DFT results

At the r2SCAN+rVV10 level, Al₀.₆₈Mg₀.₂₂Si₀.₁O₁.₄₄ glass (remark: a learned potential made the glass) shows a harmonic phonon specific heat at 500 K of 1.02 J/(g K) and a harmonic phonon specific heat at 600 K of 1.08 J/(g K).

According to r2SCAN+rVV10, Si₀.₅₉H₀.₃₄C₀.₀₇ glass (ρ = 2.000 g/cm³) (remark: a learned potential made the glass; the alloy has partly unmixed) has a harmonic phonon specific heat at 100 K of 0.353 J/(g K), a harmonic phonon specific heat at 150 K of 0.536 J/(g K), a harmonic phonon specific heat at 200 K of 0.681 J/(g K), a harmonic phonon specific heat at 250 K of 0.789 J/(g K), a harmonic phonon specific heat at 300 K of 0.871 J/(g K) and a harmonic phonon specific heat at 400 K of 0.983 J/(g K).

At the r2SCAN+rVV10 level, Zr₀.₅₈Ta₀.₃Nb₀.₁₂O₂.₂₁ glass (remark: a learned potential made the glass) shows a harmonic phonon specific heat at 500 K of 0.462 J/(g K) and a harmonic phonon specific heat at 600 K of 0.478 J/(g K).

According to r2SCAN+rVV10, B-H glass (25 at.% H, balance B, ρ = 1.286 g/cm³) (remark: a learned potential made the glass) has a harmonic phonon specific heat at 100 K of 0.223 J/(g K), a harmonic phonon specific heat at 150 K of 0.463 J/(g K), a harmonic phonon specific heat at 200 K of 0.751 J/(g K), a harmonic phonon specific heat at 250 K of 1.04 J/(g K), a harmonic phonon specific heat at 300 K of 1.31 J/(g K) and a harmonic phonon specific heat at 400 K of 1.72 J/(g K).

According to r2SCAN+rVV10, Hf₀.₅₆La₀.₄₄O₁.₇₈ glass (remark: a learned potential made the glass) has a harmonic phonon specific heat at 100 K of 0.138 J/(g K), a harmonic phonon specific heat at 150 K of 0.196 J/(g K), a harmonic phonon specific heat at 200 K of 0.239 J/(g K), a harmonic phonon specific heat at 250 K of 0.270 J/(g K), a harmonic phonon specific heat at 300 K of 0.292 J/(g K) and a harmonic phonon specific heat at 400 K of 0.319 J/(g K).

At the DFT (r2SCAN) level, amorphous Fe76Si13B9Zr2 (remark: a learned potential made the glass) shows a harmonic phonon specific heat at 100 K of 0.240 J/(g K), a harmonic phonon specific heat at 150 K of 0.338 J/(g K), a harmonic phonon specific heat at 200 K of 0.394 J/(g K), a harmonic phonon specific heat at 250 K of 0.427 J/(g K), a harmonic phonon specific heat at 300 K of 0.448 J/(g K) and a harmonic phonon specific heat at 400 K of 0.472 J/(g K).

At the r2SCAN+rVV10 level, Ge₃₈S₃₈Te₂₄ glass (remark: a learned potential made the glass) shows a harmonic phonon specific heat at 500 K of 0.344 J/(g K) and a harmonic phonon specific heat at 600 K of 0.347 J/(g K).

At the r2SCAN+rVV10 level, amorphous Zn40B24Ge18Si18 oxide (remark: a learned potential made the glass) shows a harmonic phonon specific heat at 500 K of 0.720 J/(g K) and a harmonic phonon specific heat at 600 K of 0.758 J/(g K).

According to r2SCAN+rVV10, Ge₂₀Si₂₂Te₅₈ glass (remark: a learned potential made the glass) has a harmonic phonon specific heat at 500 K of 0.257 J/(g K) and a harmonic phonon specific heat at 600 K of 0.259 J/(g K).

According to DFT (r2SCAN), Fe₇₄Si₁₆Ta₁₀ glass (remark: a learned potential made the glass) has a harmonic phonon specific heat at 100 K of 0.204 J/(g K), a harmonic phonon specific heat at 150 K of 0.278 J/(g K), a harmonic phonon specific heat at 200 K of 0.318 J/(g K), a harmonic phonon specific heat at 250 K of 0.341 J/(g K), a harmonic phonon specific heat at 300 K of 0.354 J/(g K) and a harmonic phonon specific heat at 400 K of 0.369 J/(g K).

At the r2SCAN+rVV10 level, a-Bi13Ta12.4Zr8O66.6 (remark: a learned potential made the glass) shows a harmonic phonon specific heat at 500 K of 0.332 J/(g K) and a harmonic phonon specific heat at 600 K of 0.342 J/(g K).

At the r2SCAN+rVV10 level, Ta₀.₆₁Al₀.₁₉Nb₀.₁₂Si₀.₀₈O₂.₂₇ glass (remark: a learned potential made the glass) shows a harmonic phonon specific heat at 100 K of 0.145 J/(g K), a harmonic phonon specific heat at 150 K of 0.216 J/(g K), a harmonic phonon specific heat at 200 K of 0.273 J/(g K), a harmonic phonon specific heat at 250 K of 0.317 J/(g K), a harmonic phonon specific heat at 300 K of 0.351 J/(g K) and a harmonic phonon specific heat at 400 K of 0.397 J/(g K).